WC run on ordered Ta₀.₈Nb₀.₂N (P6̄m2) finished: N(E) within ~0.4 eV of EF = 0.071 states/eV per atom
DFT-r2SCAN run on Al2 Ni1 (P3̄m1), Sn dopant on an Al site (Sn(Al)), 1 in 18 finished: N(E) within ~0.4 eV of EF = 0.407 states/eV per atom
DFT-PBEsol run on antifluorite Ir₂P, Te dopant on a P site (Te(P)), 1 in 8 finished: N(E) within ~0.4 eV of EF = 0.309 states/eV per atom
optB88-vdW run on vaesite (NiS₂) finished: N(E) within ~0.4 eV of EF = 0.759 states/eV per atom
DFT-PBE run on Se4 Sn1 Ti1, Bi dopant on a Se site (Bi(Se)) (next to 1 Sn and 2 Ti) in a sheet, 6.25% Bi finished: N(E) within ~0.4 eV of EF = 0.321 states/eV per atom
DFT-PBE run on ScAg2Al (Fm-3m) finished: N(E) within ~0.4 eV of EF = 0.374 states/eV per atom
SCAN run on TaTi3Si3Ge (Pmm2), under -1.2% of biaxial strain in the (001) plane (on the ordered crystal's own axes) finished: N(E) within ~0.4 eV of EF = 0.516 states/eV per atom
r²SCAN+D3(BJ) run on InGaAlAsSb2 (C222) finished: N(E) within ~0.4 eV of EF = 0.353 states/eV per atom
DFT-PBEsol run on C5 Mo3 N1 Nb3 (P31m) finished: N(E) within ~0.4 eV of EF = 0.506 states/eV per atom, arithmetic mean of the Voigt and Reuss shear moduli = 200.2 GPa, Hill-averaged Young's modulus = 488.9 GPa, c11 = 476.5 GPa, c12 = 113.5 GPa, c13 = 211.5 GPa
GFN1-xTB (tight binding) run on C1 Ge5 (P6̄2m), As dopant on a C site (As(C)), 16.7% As finished: N(E) within ~0.4 eV of EF = 0.143 states/eV per atom
DFT-PBE run on Al3 Ti1 (C2/m), neutral Al vacancy (V(Al)) (next to 12 Al), 24-atom cell finished: N(E) within ~0.4 eV of EF = 0.636 states/eV per atom
DFT-PBEsol run on Pb4 Sb1 (P1̄), Al dopant on a Pb site (Al(Pb)) (next to 10 Pb and 2 Sb), 1 in 28 (remark: doubtful: the cells may differ in a second way, such as a distortion that only some of them made, so their differences needn't come from the stated change) finished: N(E) within ~0.4 eV of EF = 0.544 states/eV per atom
DFT-PBEsol run on C1 Ge3 Si3 Sn1 (Pmm2), Bi dopant on a Sn site (Bi(Sn)), 1 in 4 finished: N(E) within ~0.4 eV of EF = 0.228 states/eV per atom
r²SCAN+D3(BJ) run on Mo1 Nb1 S1 Se3 (P3m1), Ta dopant on a Nb site (Ta(Nb)) (next to 3 S and 3 Se), 16.7% Ta finished: N(E) within ~0.4 eV of EF = 0.354 states/eV per atom
DFT-PBE run on In1 Ni4 Sb1 (P6̄m2), neutral Ni vacancy (V(Ni)) (next to 2 In, 6 Ni and 3 Sb), 36-atom cell finished: N(E) within ~0.4 eV of EF = 0.666 states/eV per atom
DFT-PBEsol run on Ca2 H4 Ni1 (Cmmm), Cd dopant on a Ca site (Cd(Ca)), 1 in 8 finished: N(E) within ~0.4 eV of EF = 0.272 states/eV per atom